* wakefieldite (yttrium orthovanadate): perturbation theory (r2SCAN) AMSET input high-frequency relative permittivity 4.0
* SnSrGeO5 (C2/c): DFT-HSE06 formation energy from the elements -2.14 eV atom⁻¹
* cubic dysprosium oxide: PBE0 (remark: 4f moments left out) net magnetization 0.00 μB/atom
* In3AsTe3 (Cm): DFT-r2SCAN Λ at κ_cum/κL = 0.5 (r2SCAN phonon BTE, 300 K) 29.5 nm, 4-phonon to total scattering rate ratio for heat-carrying modes (phonon BTE, r2SCAN, 300 K) 24.1 %, κL(isotopically pure)/κL(natural) − 1 (r2SCAN, 300 K) 1.01 %
* Pt4Dy3La2 (P21/c): phonons alone in r2SCAN, at 300 K electronic mean free path ℓ at T = 300 K calculated with r²SCAN 2.0 nm
* B2AsP (P-4m2): r2SCAN, from the elastic constants vL (polycrystal) 9.28 km/s, shear-wave speed in the polycrystal 6.06 km/s, ΘD (elastic) 847 K
* Chevrel-phase Mo6NdSe8: DFT-PBEsol (remark: 4f moments left out) net magnetization 0.00 μB/atom
* ScAsS (Pnma), temperature: 300: Boltzmann equation in r2SCAN (remark: without scattering by electrons) directionally averaged lattice thermal conductivity κL at 300 K from the r2SCAN phonon BTE 8.60 W/(m·K), lowest directional κL at 300 K (r2SCAN) 3.14 W/(m·K), ratio of largest to smallest principal lattice thermal conductivity at 300 K from the phonon Boltzmann equation at the r²SCAN level 3.71